Computed values

Crystal	Space group	Method	Result
AuNaK6Se3	P63mc	r2SCAN+rVV10	ρ_calc 3.28 g/cc; decomposition energy ΔE_d (compound minus competing phases) 46 meV per atom; cohesive energy 2.76 eV per atom
Mg2PdPt	I4/mmm	r2SCAN meta-GGA	ρ_calc 9.35 g/cc; decomposition energy ΔE_d (compound minus competing phases) -9 meV per atom; cohesive energy 4.13 eV per atom; total DOS at the Fermi energy 0.23 per eV per atom
NaRb2SbCl6	I4/m	r2SCAN+rVV10	ρ_calc 3.02 g/cc; cohesive energy 3.16 eV per atom
Zn7MoLi2	Cmmm	r2SCAN meta-GGA	ρ_calc 6.76 g/cc; cohesive energy 2.01 eV per atom; total DOS at the Fermi energy 0.245 per eV per atom
ZrLaN2	R-3m	r2SCAN+rVV10	ρ_calc 7.38 g/cc; decomposition energy ΔE_d (compound minus competing phases) -39 meV per atom; cohesive energy 6.79 eV per atom; total DOS at the Fermi energy 0.27 per eV per atom
Sc2Ti2ON3	R-3m	r2SCAN meta-GGA	ρ_calc 4.91 g/cc; decomposition energy ΔE_d (compound minus competing phases) 44 meV per atom; cohesive energy 6.68 eV per atom; total DOS at the Fermi energy 0.34 per eV per atom
Cu4NaKS4	P2/m	rev-vdW-DF2	ρ_calc 3.65 g/cc; decomposition energy ΔE_d (compound minus competing phases) 59 meV per atom; total DOS at the Fermi energy 0.48 per eV per atom
IrCu2Cl6	R-3	optB86b-vdW	ρ_calc 4.71 g/cc; decomposition energy ΔE_d (compound minus competing phases) 16 meV per atom; total DOS at the Fermi energy 1.05 per eV per atom
LiRbO	P4/nmm	r2SCAN+rVV10	ρ_calc 4.03 g/cc; decomposition energy ΔE_d (compound minus competing phases) 20 meV per atom; cohesive energy 3.32 eV per atom
Fe2V	I4/mmm	r2SCAN meta-GGA	ρ_calc 7.33 g/cc; decomposition energy ΔE_d (compound minus competing phases) -27 meV per atom; cohesive energy 4.79 eV per atom; total DOS at the Fermi energy 0.41 per eV per atom
Tl3AgO2	Ibam	r2SCAN meta-GGA	ρ_calc 9.12 g/cc; decomposition energy ΔE_d (compound minus competing phases) 253 meV per atom; cohesive energy 2.80 eV per atom; total DOS at the Fermi energy 0.02 per eV per atom
ZnCu2Br4	P-42m	r2SCAN meta-GGA	ρ_calc 4.82 g/cc; decomposition energy ΔE_d (compound minus competing phases) -2 meV per atom; cohesive energy 2.72 eV per atom